DFT results

formula; space group; case; functional; surface energy σ [J m-2]; measured
Cr; Im-3m; (100) surface; DFT-r2SCAN; 2.42; Cr (bcc, Im-3m): mean surface energy = 2.2 J/m²
AuSr2N; #63; (001) facet; DFT-r2SCAN; 0.51; -
zinc-blende indium(III) phosphide; -; (110) facet; r2SCAN+rVV10; 0.85; surface energy = 0.86 J/m² (single crystal, (110) face, indentation bend fracture)
BeMo2B; #38; (120) facet; DFT-r2SCAN; 3.63; -